tetragonal Ni₁₄GaAl (P4/mmm), neutral point defect Al_Ni (site 2 of 5), 32-site supercell by DFT (PBEsol) (remark: doubtful) -> net spin moment of the cell 9.58 μB